Formula & Space group & Case & Functional & Remark & Result \\
\hline
Ba2ZrSnO6 & P4/mmm & - & DFT (PBEsol) & - & mean electron effective mass 0.31 m_e \\
YScGaN3 & #156 & -1% biaxial strain in the (0001) plane & DFT (PBE) & - & energy relative to the unstrained cell 3.256 meV/atom; mean in-plane stress, positive in tension -4.257 GPa \\
MoReTe4 & P-6m2 & - & r2SCAN meta-GGA & - & net magnetic moment 0.17 μB/atom \\
In2GaAlAs4 & #115 & - & SevenNet-l3i5 (machine-learned potential) & without LO-TO splitting & highest zone-center phonon frequency 337 cm-1 \\
SnHf2CGe2 & P3m1 & - & rev-vdW-DF2 & - & density of states within about 0.2 eV of the Fermi level 0.512 states/eV per atom \\
Sc2InBN4 & P3m1 & - & DFT (PBE) & - & formation energy -0.66 eV/atom \\
Ce2Cl3Br3 & Pm & -3.6% uniaxial strain along [010] & DFT (PBE) & - & net magnetic moment 0.25 μB/atom \\
ordered Si2.5Ge1.5C & #119 & - & DFT (PBEsol) & - & volume 16.1 Å³/atom \\
YSc2N3 & #164 & - & DFT (PBEsol) & - & bulk modulus 195 GPa \\
YSc & #187 & +1.2% biaxial strain in the (0001) plane & SCAN & - & volume 29.5 Å³/atom \\
Y6TeO12 & #148 & - & DFT (PBE) & - & volume 13.8 Å³/atom \\
Suzuki phase Li6MgF8 & - & +2% biaxial strain in the (110) plane & HSE06@PBE & - & calculated band gap 10.46 eV \\
CaAl2 & #191 & started as P6/mmm & DFT-LDA & - & density of states within about 0.2 eV of the Fermi level 0.468 states/eV per atom; mean Fermi velocity 7.181 10⁵ m/s \\
Sr4Cr6WO16 & #5 & - & PBE+U & - & net magnetic moment 0.00 μB/atom \\
MoGeHf & #107 & - & MACE-MPA-0 (machine-learned potential) & - & shear modulus (Hill average) 69.13 GPa; Young's modulus (Hill average) 183.3 GPa; elastic constant C11 262.9 GPa; elastic constant C12 149.6 GPa; elastic constant C13 136.9 GPa; elastic constant C33 218.0 GPa \\
Y2ZnCrO6 & #14 & - & r2SCAN meta-GGA & - & largest spin moment on one atom 2.030 μB \\